CuBe₄CoO₆ in No. 164, temperature: 300, grain: 1000
functional: r²SCAN+U
maximum directional κ_L at 300 K from the r2SCAN+U phonon Boltzmann transport equation: 165.26 W/m·K
orientation-averaged κ_ph at 300 K with all elements monoisotopic (Boltzmann transport, r2SCAN with a Hubbard U correction): 128.37 W/m·K
four-phonon scattering fraction for heat-carrying modes at 300 K from the Boltzmann transport equation with r2SCAN+U: 4.3 %
phonon mean free path at 50% cumulative lattice thermal conductivity at 300 K (BTE, r2SCAN+U): 74.3 nm
κ_ph,a (300 K, r2SCAN+U BTE): 165.26 W/m·K
b-axis lattice thermal conductivity κ_l at T = 300 K from Boltzmann transport theory at the r²SCAN+U level: 165.26 W/m·K

NiGe(BO₃)₂ in No. 148, temperature: 300
functional: r²SCAN+U
remark: without scattering by spins
maximum directional κ_L at 300 K from the r2SCAN+U phonon Boltzmann transport equation: 23.60 W/m·K
orientation-averaged κ_ph at 300 K with all elements monoisotopic (Boltzmann transport, r2SCAN with a Hubbard U correction): 22.21 W/m·K
κ_ph,a (300 K, r2SCAN+U BTE): 23.60 W/m·K
b-axis lattice thermal conductivity κ_l at T = 300 K from Boltzmann transport theory at the r²SCAN+U level: 23.60 W/m·K
c-axis lattice thermal conductivity at 300 K from the Boltzmann transport equation with r2SCAN+U: 17.12 W/m·K

LiCuO2 in C2/m, temperature: 300
functional: r²SCAN+U
maximum directional κ_L at 300 K from the r2SCAN+U phonon Boltzmann transport equation: 33.22 W/m·K
orientation-averaged κ_ph at 300 K with all elements monoisotopic (Boltzmann transport, r2SCAN with a Hubbard U correction): 15.72 W/m·K
four-phonon scattering fraction for heat-carrying modes at 300 K from the Boltzmann transport equation with r2SCAN+U: 15.0 %
phonon mean free path at 50% cumulative lattice thermal conductivity at 300 K (BTE, r2SCAN+U): 15.7 nm
κ_ph,a (300 K, r2SCAN+U BTE): 6.11 W/m·K
b-axis lattice thermal conductivity κ_l at T = 300 K from Boltzmann transport theory at the r²SCAN+U level: 33.22 W/m·K

MgNiO₂ in No. 141, temperature: 300
functional: r²SCAN+U
remark: without scattering by spins
maximum directional κ_L at 300 K from the r2SCAN+U phonon Boltzmann transport equation: 37.44 W/m·K
orientation-averaged κ_ph at 300 K with all elements monoisotopic (Boltzmann transport, r2SCAN with a Hubbard U correction): 37.64 W/m·K
κ_ph,a (300 K, r2SCAN+U BTE): 37.44 W/m·K
b-axis lattice thermal conductivity κ_l at T = 300 K from Boltzmann transport theory at the r²SCAN+U level: 37.44 W/m·K
c-axis lattice thermal conductivity at 300 K from the Boltzmann transport equation with r2SCAN+U: 34.96 W/m·K

LiMoO₂ in No. 166, temperature: 300, grain: 20
functional: r²SCAN+U
remark: without scattering by spins
maximum directional κ_L at 300 K from the r2SCAN+U phonon Boltzmann transport equation: 7.98 W/m·K
orientation-averaged κ_ph at 300 K with all elements monoisotopic (Boltzmann transport, r2SCAN with a Hubbard U correction): 6.88 W/m·K
κ_ph,a (300 K, r2SCAN+U BTE): 7.98 W/m·K
b-axis lattice thermal conductivity κ_l at T = 300 K from Boltzmann transport theory at the r²SCAN+U level: 7.98 W/m·K
c-axis lattice thermal conductivity at 300 K from the Boltzmann transport equation with r2SCAN+U: 4.32 W/m·K

V₂O₅ in No. 12, temperature: 300
functional: r²SCAN+U+rVV10
maximum directional κ_L at 300 K from the r2SCAN+U phonon Boltzmann transport equation: 11.35 W/m·K
orientation-averaged κ_ph at 300 K with all elements monoisotopic (Boltzmann transport, r2SCAN with a Hubbard U correction): 7.31 W/m·K
four-phonon scattering fraction for heat-carrying modes at 300 K from the Boltzmann transport equation with r2SCAN+U: 10.5 %
phonon mean free path at 50% cumulative lattice thermal conductivity at 300 K (BTE, r2SCAN+U): 22.1 nm
κ_ph,a (300 K, r2SCAN+U BTE): 6.59 W/m·K
b-axis lattice thermal conductivity κ_l at T = 300 K from Boltzmann transport theory at the r²SCAN+U level: 11.35 W/m·K
expt.: V2O5 (Pmmn): thermal conductivity = 4.4 W/(m K) (298 K)

O'3-NaNiO₂, temperature: 300
functional: r²SCAN+U
remark: without scattering by spins
maximum directional κ_L at 300 K from the r2SCAN+U phonon Boltzmann transport equation: 29.68 W/m·K
orientation-averaged κ_ph at 300 K with all elements monoisotopic (Boltzmann transport, r2SCAN with a Hubbard U correction): 17.35 W/m·K
κ_ph,a (300 K, r2SCAN+U BTE): 13.13 W/m·K
b-axis lattice thermal conductivity κ_l at T = 300 K from Boltzmann transport theory at the r²SCAN+U level: 29.68 W/m·K
c-axis lattice thermal conductivity at 300 K from the Boltzmann transport equation with r2SCAN+U: 8.59 W/m·K

MoF3 in R32, temperature: 300
functional: r²SCAN+U
remark: without scattering by spins
maximum directional κ_L at 300 K from the r2SCAN+U phonon Boltzmann transport equation: 7.71 W/m·K
orientation-averaged κ_ph at 300 K with all elements monoisotopic (Boltzmann transport, r2SCAN with a Hubbard U correction): 4.77 W/m·K
κ_ph,a (300 K, r2SCAN+U BTE): 3.23 W/m·K
b-axis lattice thermal conductivity κ_l at T = 300 K from Boltzmann transport theory at the r²SCAN+U level: 3.23 W/m·K
c-axis lattice thermal conductivity at 300 K from the Boltzmann transport equation with r2SCAN+U: 7.71 W/m·K

2H-CuCoO₂, temperature: 300
functional: r²SCAN+U
maximum directional κ_L at 300 K from the r2SCAN+U phonon Boltzmann transport equation: 122.83 W/m·K
orientation-averaged κ_ph at 300 K with all elements monoisotopic (Boltzmann transport, r2SCAN with a Hubbard U correction): 124.25 W/m·K
four-phonon scattering fraction for heat-carrying modes at 300 K from the Boltzmann transport equation with r2SCAN+U: 9.7 %
phonon mean free path at 50% cumulative lattice thermal conductivity at 300 K (BTE, r2SCAN+U): 137.8 nm
κ_ph,a (300 K, r2SCAN+U BTE): 120.84 W/m·K
b-axis lattice thermal conductivity κ_l at T = 300 K from Boltzmann transport theory at the r²SCAN+U level: 120.84 W/m·K

Mg₄VO₅ in No. 166, temperature: 300
functional: r²SCAN+U
remark: without scattering by spins
maximum directional κ_L at 300 K from the r2SCAN+U phonon Boltzmann transport equation: 31.02 W/m·K
orientation-averaged κ_ph at 300 K with all elements monoisotopic (Boltzmann transport, r2SCAN with a Hubbard U correction): 29.54 W/m·K
κ_ph,a (300 K, r2SCAN+U BTE): 31.02 W/m·K
b-axis lattice thermal conductivity κ_l at T = 300 K from Boltzmann transport theory at the r²SCAN+U level: 31.02 W/m·K
c-axis lattice thermal conductivity at 300 K from the Boltzmann transport equation with r2SCAN+U: 19.11 W/m·K

Sm₂VO₅ in No. 62, temperature: 300
functional: r²SCAN+U
remark: without scattering by spins
maximum directional κ_L at 300 K from the r2SCAN+U phonon Boltzmann transport equation: 10.00 W/m·K
orientation-averaged κ_ph at 300 K with all elements monoisotopic (Boltzmann transport, r2SCAN with a Hubbard U correction): 7.08 W/m·K
κ_ph,a (300 K, r2SCAN+U BTE): 5.14 W/m·K
b-axis lattice thermal conductivity κ_l at T = 300 K from Boltzmann transport theory at the r²SCAN+U level: 10.00 W/m·K
c-axis lattice thermal conductivity at 300 K from the Boltzmann transport equation with r2SCAN+U: 5.82 W/m·K

CuPt₂TiO₇ in No. 2, temperature: 300
functional: r²SCAN+U
remark: without scattering by spins
maximum directional κ_L at 300 K from the r2SCAN+U phonon Boltzmann transport equation: 12.87 W/m·K
orientation-averaged κ_ph at 300 K with all elements monoisotopic (Boltzmann transport, r2SCAN with a Hubbard U correction): 10.82 W/m·K
κ_ph,a (300 K, r2SCAN+U BTE): 11.20 W/m·K
b-axis lattice thermal conductivity κ_l at T = 300 K from Boltzmann transport theory at the r²SCAN+U level: 11.66 W/m·K
c-axis lattice thermal conductivity at 300 K from the Boltzmann transport equation with r2SCAN+U: 8.24 W/m·K

WBO4 in I41/amd, temperature: 300, grain: 20
functional: r²SCAN+U
remark: without scattering by spins
maximum directional κ_L at 300 K from the r2SCAN+U phonon Boltzmann transport equation: 57.91 W/m·K
orientation-averaged κ_ph at 300 K with all elements monoisotopic (Boltzmann transport, r2SCAN with a Hubbard U correction): 46.20 W/m·K
κ_ph,a (300 K, r2SCAN+U BTE): 39.32 W/m·K
b-axis lattice thermal conductivity κ_l at T = 300 K from Boltzmann transport theory at the r²SCAN+U level: 39.32 W/m·K
c-axis lattice thermal conductivity at 300 K from the Boltzmann transport equation with r2SCAN+U: 57.91 W/m·K

Ni₂MnCl₆ in No. 164, temperature: 300
functional: r²SCAN+U+rVV10
remark: without scattering by spins
maximum directional κ_L at 300 K from the r2SCAN+U phonon Boltzmann transport equation: 9.86 W/m·K
orientation-averaged κ_ph at 300 K with all elements monoisotopic (Boltzmann transport, r2SCAN with a Hubbard U correction): 6.97 W/m·K
κ_ph,a (300 K, r2SCAN+U BTE): 9.86 W/m·K
b-axis lattice thermal conductivity κ_l at T = 300 K from Boltzmann transport theory at the r²SCAN+U level: 9.86 W/m·K
c-axis lattice thermal conductivity at 300 K from the Boltzmann transport equation with r2SCAN+U: 0.79 W/m·K

MnIn₂O₄ in No. 227, temperature: 300, grain: 50
functional: r²SCAN+U
remark: without scattering by spins
maximum directional κ_L at 300 K from the r2SCAN+U phonon Boltzmann transport equation: 20.01 W/m·K
orientation-averaged κ_ph at 300 K with all elements monoisotopic (Boltzmann transport, r2SCAN with a Hubbard U correction): 20.03 W/m·K
κ_ph,a (300 K, r2SCAN+U BTE): 20.01 W/m·K
b-axis lattice thermal conductivity κ_l at T = 300 K from Boltzmann transport theory at the r²SCAN+U level: 20.01 W/m·K
c-axis lattice thermal conductivity at 300 K from the Boltzmann transport equation with r2SCAN+U: 20.01 W/m·K

monoclinic CuO in No. 15, temperature: 300, grain: 50
functional: r²SCAN+U
remark: without scattering by spins
maximum directional κ_L at 300 K from the r2SCAN+U phonon Boltzmann transport equation: 68.93 W/m·K
orientation-averaged κ_ph at 300 K with all elements monoisotopic (Boltzmann transport, r2SCAN with a Hubbard U correction): 55.62 W/m·K
κ_ph,a (300 K, r2SCAN+U BTE): 67.61 W/m·K
b-axis lattice thermal conductivity κ_l at T = 300 K from Boltzmann transport theory at the r²SCAN+U level: 57.68 W/m·K
c-axis lattice thermal conductivity at 300 K from the Boltzmann transport equation with r2SCAN+U: 36.49 W/m·K
expt.: thermal conductivity = 13.5 W/(m K) (298 K), thermal conductivity = 17.6 W/(m K) (300 K)